Simulation summary

RbY2Cl7 (Cmmm) | r2SCAN | E_f -2.6 eV atom⁻¹